Computed values

Within r2SCAN+rVV10, the reaction Ru(PhEt)(Et-chd·H)* + H2 → Ru(Et-chd·H)(H2)* + PhEt (with further changes of bonds) on methylated amorphous SiO2 (a model of SiOCH), with 2.8 Si-CH3 and 1.4 OH per nm², carrying the product of O-H* + Ru(PhEt)(Et-chd) → O-Ru(PhEt)(Et-chd·H)* (1.45 nm² supercell) (remark: a structure isn't fully relaxed; one patch of a glass that a learned potential made; other bonds change too; the slab may have a lower form) is found to have a newly formed Ru-H bond length in the product of 1.75 Å. Within r2SCAN+rVV10, the reaction Ru(tmm)(CO)2* + H2 → Ru(tmm)(CO)(H2)* + CO on AlN(0001), with NH2 on three in four of the top Al atoms and NH3 on the rest, carrying the product of Ru(tmm)(CO)3 → Ru(tmm)(CO)2* + CO (1.00 nm² supercell) (remark: the polar slab has an unscreened field; the precursor's own reaction is doubtful; the reference surface relaxed to a lower form) is found to have a newly formed Ru-H bond length in the product of 1.78 Å.